First-principles data

## La4CoMn3O12 (space group P-1)
r²SCAN+U results
crystallographic density Dx: 6.71 g/cm³

## Rh2PtAl3 (space group P4/mmm)
r2SCAN results
remark: elastically unstable
crystallographic density Dx: 9.79 g/cm³

## Pd8Si (space group I4/mmm)
r2SCAN results
remark: elastically unstable
crystallographic density Dx: 11.2 g/cm³

## NpBi (space group Fm-3m)
r²SCAN+rVV10 results
crystallographic density Dx: 11.1 g/cm³

## BaAgInP2 (space group C2/m)
r²SCAN+rVV10 results
remark: elastically unstable
crystallographic density Dx: 5.36 g/cm³

## AgTi2(AsO4)3 (space group R-3c)
r2SCAN results
crystallographic density Dx: 4.01 g/cm³

## YMn7O12 (space group Im-3)
r²SCAN+U results
crystallographic density Dx: 5.38 g/cm³

## La2Ir3PtAs4 (space group P-4m2)
r2SCAN results
crystallographic density Dx: 11.8 g/cm³

## alpha′-Ca(BH4)2 (space group I-42d)
r2SCAN results
crystallographic density Dx: 1.05 g/cm³
experiment: Ca(BH4)2 (phase not stated): density 1.069 g/cm³

## Ba2BiTaS6 (space group C2/m)
r²SCAN+rVV10 results
crystallographic density Dx: 5.50 g/cm³

## Yb5Si3C (space group P63/mcm)
r2SCAN results
crystallographic density Dx: 8.28 g/cm³

## Y8Pt (space group P-62m)
r2SCAN results
crystallographic density Dx: 5.49 g/cm³